Computed values

## VPd2 (Immm)
hybrid DFT (HSE06) results
computed band gap: 0.00 eV